Simulation summary

rev-vdW-DF2 predicts that W on one Ti site 2.2 Å below the TiN(100) surface has a shortest d(W–Ti) of 2.89 Å.